Computed values

Crystal	Space group	System	Theory	Mean-field Néel temperature by linear response [K]	Curie-Weiss temperature by linear response [K]	Magnon bandwidth by linear response [meV]	Magnon speed by linear response [km/s]
GdNiSi3	Cmmm	transition: Néel	r2SCAN+U linear response	40	-33	4	1.5